At the DFT (PBEsol) level, the (100) Ti3B4 surface [Immm] (7.6 Å thick film) shows a N(E) within ~0.2 eV of EF of 0.473 states/eV per atom.
According to DFT (r2SCAN), the (100) surface of Mg5Sb [Cmmm] (11.1 Å film) has a N(E) within ~0.2 eV of EF of 0.392 states/eV per atom.
According to DFT (PBEsol), the (110) HgSnBi2 surface [Fm-3m] (10.8 Å thick film) (remark: doubtful) has a N(E) within ~0.2 eV of EF of 0.528 states/eV per atom.
At the DFT (PBEsol) level, the (100) SnTe5 surface [P2/m] (21.9 Å thick film) shows a N(E) within ~0.2 eV of EF of 0.599 states/eV per atom.
At the DFT (PBEsol) level, the (010) brannerite-type UTi2O6 surface (7.5 Å thick film) (remark: doubtful) shows a N(E) within ~0.2 eV of EF of 0.588 states/eV per atom and a spin polarization near EF of 98.34 %.
According to BEEF-vdW, the (10-10) CaZnGe surface [P-62m] (11.9 Å thick film) has a N(E) within ~0.2 eV of EF of 0.258 states/eV per atom.
At the TM level, the (10-10) Sr2RhGa6 surface [P-3m1] (20.8 Å thick film) shows a N(E) within ~0.2 eV of EF of 0.416 states/eV per atom.
According to BEEF-vdW, the (111) surface of K2IrBr6 [Fm-3m] (17.6 Å film) has a N(E) within ~0.2 eV of EF of 1.004 states/eV per atom.